## Li2ThGeSe3S (Pm)
HSE06 hybrid DFT results
remark: doubtful: the cell and its end members may not have kept one structure
energy of mixing ΔE_mix (reference states: Li2ThGeSe4 and Li2ThGeS4, both in space group P2/m): -9.019 meV/atom